Within DFT (r2SCAN), the H interstitial at the (10-10) IDB* inversion domain boundary in In1 N1 [P63mc] (charge +1) (remark: not checked against measurements) is found to have a segregation energy at the lowest-energy site in the fault (negative = bound) of -0.461 eV. A pair made of boron on the carbon site and a silicon antisite on the carbon site (B_C–Si_C) in 4H-SiC [P63mc] (4H polytype, charge +1, C1 symmetry) was studied in HSE06 at r2SCAN's lattice, where its average B–Si bond length over 3 bonds to the defect B equals 1.943 Å. Within PBEsol + Boltzmann transport with a constant mean free path, Cd2 Lu1 [P6/mmm] (r2SCAN structure) (remark: the same calculation in r2SCAN missed its lab check; the lattice has imaginary phonons at 295 K in one or more functionals; the mean Hall coefficient's sign depends on the scattering that is assumed) is found to have an ordinary R_H (B ∥ a, B → 0, 295 K) of -1.49 ×10⁻¹⁰ m³/C, a low-field ordinary Hall coefficient R_H at 295 K for B ∥ c of 2.81 ×10⁻¹⁰ m³/C and an ordinary Hall effect (OHE) coefficient averaged over orientations at 295 K (weak field, negative for electrons) of -0.060 ×10⁻¹⁰ m³/C. Within rev-vdW-DF2, an ordered monolayer of the aminosilane C22H49NSi (O-H* + R-SiMe2(NMe2) → O-SiMe2R* + HNMe2, R = octadecyl) on β-Si3N4(0001) surface with 6.0 OH/nm² and 6.0 NH/nm² (2 molecules per nm², 1 per cell) (remark: this kind of calculation missed its lab check; such changes were mostly too negative) is found to have a WF shift vs. uncoated substrate (flat-band vacuum-level step) of -1.06 eV. the reaction TiCl4* + AlH2* → AlH2Cl* + TiCl3* on Al-terminated γ-TiAl(110) was studied in harmonic transition-state theory on optB88-vdW//rev-vdW-DF2 (remark: the same calculation in rev-vdW-DF2 missed its lab check on barriers), where its lg(k_f/s⁻¹) at 200 °C, site-normalised, unit coverages equals 8.7, its lg(k_f/s⁻¹) at 300 °C, site-normalised, unit coverages equals 9.4 and its lg(k_f/s⁻¹) at 400 °C, site-normalised, unit coverages equals 9.9. MoCl4* → MoCl3* + Cl* on Mo(110) precovered with 7.1 NH/nm² (1.12 nm² cell) was studied in harmonic transition-state theory on r2SCAN+rVV10//rev-vdW-DF2 (remark: the same calculation in rev-vdW-DF2 missed its lab check on clean surfaces' barriers; the layer rearranges into a higher form than its reference, and a lower one may exist; it may split as it lands; the layer has a lower arrangement that the search missed; the barrier may be far too high, as the path may not begin at the reactant's lowest pose; the search may have missed a lower arrangement of the layer; may be too fast, as any rise to the separated fragments isn't counted), where its log10 k_fwd (s⁻¹) at 200 °C equals 8.2, its log10 k_fwd (s⁻¹) at 300 °C equals 9.0 and its log10 k_fwd (s⁻¹) at 400 °C equals 9.6. A surface Si atom (bonded to 2 Si and 4 Ti, and to As of the adsorbate; 0.1 Å above the adsorbate-free surface's top heavy atom) beside reacted AsH3 (split into AsH2 (on Si and Ti) and H (on Si and Ti)) on bare (001) surface of C54-TiSi2 (coverage 0.64 per nm²) was studied in r2SCAN ΔSCF on r2SCAN+rVV10 geometries (remark: its lab check passed, but had no case like this; the thin slab distorts; the surface is metastable, as it has a lower form; other products may be lower), where its Si 2p3/2 core-level binding energy relative to E_F (calibrated against one experimental peak) equals 99.42 eV, its Si 2p3/2 BE shift from the substrate signal equals 0.44 eV, its initial-state component of the Si 2p3/2 binding energy shift with respect to the substrate line equals 0.51 eV and its core-hole screening contribution to the Si 2p3/2 BE shift relative to the substrate signal equals -0.07 eV. Sb migration by the vacancy mechanism in diamond cubic Si [Fd-3m] (path: the lowest for long-range travel, on Si's site, paired with a vacancy of Si, charge +1) was studied in DFT (r2SCAN) (remark: a rival form or path lies close; a doubtful electronic state; it may have changed its form; this method missed its lab check), where its migration barrier at a hydrostatic volumetric strain of +1.5% equals 1.007 eV and its lowest migration barrier over all orientations with uniaxial stress along [110] giving -1% strain equals 1.080 eV. Within PBEsol ΔSCF on r2SCAN+rVV10 geometries, a surface O atom (bonded to H and 2 Al, and to Br of the adsorbate; donating 2 H bonds to O; 0.1 Å above the adsorbate-free surface's top heavy atom) beside intact adsorbed BrF3 on hydroxylated α-Al2O3(0001), with 15.3 bridging OH per nm² (coverage 0.73 per nm²) (remark: its lab check passed, but had no case like this) is found to have a binding energy E_b of the oxygen 1s level with respect to the vacuum level of the surface without adsorbates (calibrated to one measured line) of 536.16 eV and an O 1s BE shift from the substrate signal of 1.82 eV. The etch step *RuO3 + *F → RuO3F(g) (the Ru is an adatom, and takes F from the terrace) on Ru(0001) with its terrace covered by 4.0 F per nm² (1.01 nm² cell) was studied in rev-vdW-DF2//r2SCAN+rVV10 (remark: not checked against measurements; other bonds change too; the open-shell product is less sure), where its energy of reaction with the products at infinite separation equals 5.36 eV and its product desorption energy from the most stable adsorption geometry found equals 4.92 eV. Si–N bond cleavage in the silicon oxynitride cluster model Si(OSiH3)(NH2)2-NHSiH3 by OH⁻ in aqueous solution (3 further explicit waters, etchant at 1 mol/L, associative path) was studied in LC-ωPBE-D3(BJ)/SMD//B3LYP-D4 (remark: this method missed its lab check), where its Gibbs free energy of association of the separated reactants into the reactant complex at 25 °C equals 30.1 kJ/mol, its Gibbs free energy of the first transition state (Si-O bond formation) relative to the separated reactants at 25 °C equals 61.7 kJ/mol, its ΔG for forming the first intermediate, an adduct, from the separate reactants at 25 °C equals 18.9 kJ/mol, its G_rel of the 2nd TS (H transfer, 25 °C, reference: reactants at infinite separation) equals 54.5 kJ/mol, its Gibbs free energy of the second intermediate (adduct) relative to the separated reactants at 25 °C equals 55.9 kJ/mol and its relative free energy of the product complex (PC) at 25 °C, with the sum of the isolated reactants set to zero equals -15.0 kJ/mol. A pair made of gallium on the indium site and hydrogen at an interstitial site (Ga_In–H_i) in bixbyite In2O3 [Ia-3] (in its lowest form at each charge) was studied in DD-r2SCAN (remark: not checked against measurements), where its minimum eigenvalue of the elastic dipole tensor P(q = +1), electron chemical potential at the VBM (positive for a defect that expands the host) equals -7.0 eV, its middle eigenvalue of the elastic dipole tensor, charge state +1, E_F at the valence band maximum (positive for lattice expansion) equals -5.1 eV and its largest principal value of the elastic dipole tensor in charge state +1 with the Fermi level at the VBM (positive for lattice expansion) equals -2.7 eV. Within r2SCAN+rVV10, polar orthorhombic (Pca21) Hf0.5Zr0.5O2 with Sr on 9.38% of the cation sites and compensating vacancies on 4.69% of the O sites (stress-free, one quasi-random Zr15Hf14Sr3O61 cell) is found to have a mean strain-clamped static permittivity, electronic plus ionic of 24.5, an ε_a at fixed strain (static, long axis) of 21.5, an ε_22^S (static) of 24.5 and an ε_cc(0) at fixed strain, c being the polar axis of 27.5. Within DFT (r2SCAN), O interstitial in amorphous In-Ga-Zn-O (In:Ga:Zn = 1:4:1) (at a site where it rests at charge 0 as a peroxide ion, with O bonded to Ga at 1.84 Å, Zn at 2.04 Å, and O bonded to In at 2.22 Å, Ga at 2.28 Å, Fermi level at the conduction band minimum, against ½O2) (remark: a learned potential made the glass; not checked against measurements, and a related check on crystals missed; a single hole may be bound too weakly; one site in one model; includes a lasting rearrangement of the glass; a lower form of another sort isn't counted; the holes would rather be in the valence band) is found to have a defect formation energy, q = -1 of -0.26 eV. Within PBEsol + Kubo-Greenwood, Al3Hf as a non-crystalline solid (melt-quenched, atoms at rest) (remark: the same calculation in r2SCAN missed its lab check on glasses; a learned potential made the glass) is found to have a residual resistivity of 134 μΩ·cm. Iron at an interstitial site (Fe_i) in alpha-quartz SiO2 [P3221] (net spin 4 μB at charge 0 and 3 μB at charge -1) was studied in hybrid DFT (HSE06), where its (0/-1) defect level above the top of the valence band equals 6.61 eV and its (0/-1) defect level below the bottom of the conduction band equals 1.22 eV. the gas-phase reaction SnH3(OMe) → SnH2(OMe) + H was studied in PBE0-D3(BJ), where its interatomic distance from tin to the hydrogen atom of the leaving ligand in the reactant equals 1.711 Å, its sum of Wiberg-Mayer bond orders to the leaving ligand equals 0.92, its relaxed force constant of the bond that breaks equals 218 N/m, its sum of Bader atomic charges over the leaving ligand in the reactant equals -0.35 e and its vertical bond dissociation energy, electronic energy only equals 315 kJ/mol. Within ωB97M-V//ωB97X-D3(BJ), the gas-phase dissociation SnMe3(Me-amd)⁺ → SnMe3⁺ + Me-amd (Me-amd: N,N'-dimethylacetamidinato) (remark: not checked against measurements) is found to have a dissociation energy D_0 of 2.34 eV. Within DFT (r2SCAN), a Ga atom (bonded to 4 O; 3.59 Å from the defect) at an O vacancy holding one H (charge -1; as H on metal; the missing O was bonded to 1 Ga and 3 Zn; nearest metals Zn at 1.4 Å, Zn at 1.9 Å, Zn at 2.0 Å, Ga at 2.3 Å and Zn at 3.3 Å) in amorphous Ga-Zn oxide (Ga:Zn = 1:5) (remark: not checked against measurements; a learned potential made the glass; it may ionize in a larger cell; metals trap two of the electrons, and in HSE06 such forms are almost never as stable as charge +1; without the cell's charged background, about 0.2 eV higher per unit of positive charge; with the core hole its sign may differ) is found to have an initial-state chemical shift of the Ga 1s binding energy from its mean in the defect-free film of -0.52 eV and a Ga 1s BE shift (initial state only, same atom, defective minus pristine) of 0.01 eV. Within PBE0-D3(BJ), the gas-phase reaction Sn(vinyl)4 → Sn(vinyl)3 + vinyl is found to have an interatomic distance from tin to the carbon atom of the leaving ligand in the reactant of 2.133 Å, a sum of Wiberg-Mayer bond orders to the leaving ligand of 0.85, a relaxed force constant of the bond that breaks of 222 N/m, a sum of Bader atomic charges over the leaving ligand in the reactant of -0.41 e and a vertical bond dissociation energy, electronic energy only of 340 kJ/mol. gaseous AlCl3(OH2) (name: aquatrichloroaluminium) was studied in r2SCAN-D4//ωB97X-D3(BJ) (remark: not checked against measurements), where its vertical IE equals 10.42 eV, its adiabatic IP equals 10.13 eV, its EA_vert equals 0.30 eV, its adiabatic electron affinity (AEA) with the anion as a loose complex of fragments equals 0.90 eV and its vertical electron detachment energy of the weakly bound anionic fragment complex equals 5.56 eV. The reaction BuSH → SBu* + H* (by S-H scission; BuSH = butanethiol) on a-HfO2 (6.7 OH/nm²) (1.19 nm² cell) was studied in optB88-vdW//r2SCAN+rVV10 (remark: not checked against measurements; one patch of a glass that a learned potential made; the product is barely a minimum), where its adsorbed-product state energy with respect to the isolated reactants equals -0.84 eV. Within B2GP-PLYP-D3(BJ)//ωB97X-D3(BJ), the gas-phase dissociation HfO → Hf + O (remark: not checked against measurements; includes a large, rough spin-orbit shift; an atom's spin-orbit lowering may be too small) is found to have a D_0 of 8.48 eV. Within ωB97X-D3(BJ), gaseous SbO(OH)2 (name: dihydroxooxoantimony) is found to have a zero point energy (ZPE) of 0.770 eV, a lowest harmonic frequency of 138 cm-1 and a highest normal-mode frequency (harmonic) of 3873 cm-1. Within DFT (r2SCAN), interstitial F in amorphous In-Zn oxide (In:Zn = 1:2) (at a site where it rests at charge -1 as a fluoride ion, with F bonded to In at 2.23 Å, Zn at 2.32 Å, In at 2.53 Å, In at 2.56 Å, Fermi level at the conduction band minimum, against ½F2) (remark: a learned potential made the glass; not checked against measurements; one site in one model) is found to have a defect formation energy, q = -1 of -3.07 eV. Within DD-RSH-CAM, arsenic at an interstitial site (As_i) in zincblende Ge0.5Si0.5 [F-43m] (remark: a lower state may be missing; this method missed its lab check on levels) is found to have a zero-phonon line energy E_ZPL for capture of an electron by the defect with charge +1 of 0.52 eV, a Franck-Condon shift d_FC for capture of an electron by a center of charge +1 of 0.19 eV, a mean energy of the phonons coupled to electron capture by a center of charge +1 of 24 meV, a classical ΔE_b for nonradiative electron capture at charge +1 of 0.14 eV, an emission peak energy for radiative electron capture in charge state +1 of 0.33 eV and a FWHM at 300 K of the luminescence from electron capture by a centre of charge +1 of 0.24 eV. single Nb atom on free-standing ML 1H-WSe2 with one empty Se column was studied in r2SCAN+rVV10 (remark: this method missed its lab check), where its −ΔE_ads at the most stable site, relative to the free atom equals 5.00 eV, its saddle-point energy for passing through, measured from the free-atom limit equals -2.87 eV, its energy relative to bulk Nb at its deepest site equals 1.77 eV, its formation energy of the pass-through transition state, referenced to bulk Nb equals 3.89 eV, its ΔE at the most stable site, relative to an adatom on the defect-free sheet equals -3.30 eV and its ΔE_TS for passing through the sheet (ref. adatom on pristine sheet) equals -1.18 eV. Within DFT (r2SCAN), an O atom (bonded to 2 In and 1 Ga; 3.97 Å from the defect) at interstitial H (charge +1; as a hydroxyl; nearest metals In at 2.5 Å, In at 2.7 Å, Ga at 2.7 Å, Ga at 2.9 Å and In at 3.1 Å) in glassy InGaZnO4 (remark: not checked against measurements; a learned potential made the glass; without the cell's charged background, about 0.2 eV higher per unit of positive charge; with the core hole its sign may differ) is found to have an initial-state chemical shift of the O 1s binding energy from its mean in the defect-free film of -0.56 eV and an O 1s BE shift (initial state only, same atom, defective minus pristine) of 0.07 eV. gaseous MoCp⁻ (septet, anion of: (cyclopentadienyl)molybdenum) was studied in ωB97X-D3(BJ), where its centre-to-ligand Mo–C distance equals 2.558 Å. the adsorbate cyclo[CH2CH2CH2CH2CHCH] on a TiN(100) slab with N and Ti both in the terminating layer was studied in optB88-vdW//rev-vdW-DF2 (remark: the same calculation in rev-vdW-DF2 missed its lab check), where its adsorption energy E_ads (negative = bound) equals -0.81 eV and its formation energy w.r.t. CH4(g) + H2(g) equals 4.40 eV. the transition state for N penetration into the Pt(111) surface (the most weakly bound atom of an adsorbed layer of 4.2 N atoms/nm² (2 per cell), with the others left on the surface, between its most stable site on the surface and that up to 2.15 Å deep) was studied in rev-vdW-DF2, where its z(N) − z(top atoms of clean surface) equals 0.20 Å, its distance from the nitrogen atom to its nearest platinum neighbor equals 1.88 Å, its nearest-neighbor N–N distance between this atom and the rest of the layer equals 4.37 Å and its QTAIM charge of N equals -0.63 e. the reaction Rh(EtCp)(chd)(g) + 13 (CH3)2NNH2(g) → Rh(s) + 13 CH3NCH2(g) + 13 HCN(g) + 43/2 H2(g) (chd: 1,3-cyclohexadiene) was studied in optB88-vdW//rev-vdW-DF2 (remark: this method missed its lab check, putting depositions too far uphill), where its electronic energy change of the reaction, ΔE equals 22.27 eV, its thermodynamic driving force as ΔG of reaction at 200 °C, each gas at 1 bar equals -7.43 eV, its thermodynamic driving force as ΔG of reaction at 300 °C, each gas at 1 bar equals -12.31 eV and its thermodynamic driving force as ΔG of reaction at 400 °C, each gas at 1 bar equals -17.26 eV.